zeta-Fe2N-type ditungsten carbide was studied in the Boltzmann equation for a metal (r²SCAN, scaled by Ziman's formula, with PBEsol's spin-orbit correction), where its phonon-limited electrical resistivity at 77 K from the Ziman formula equals 7.47 micro-ohm cm.